First-principles data

| crystal | symmetry | case | functional | result |
|---|---|---|---|---|
| CdSb | Pbca | (010) surface, 8.2 Å film | LDA | electron affinity 4.11 eV |
| orthorhombic Cs2NF | Imm2, #44 | (100) surface, 7.4 Å film | PBE | valence band maximum below the vacuum level 4.07 eV |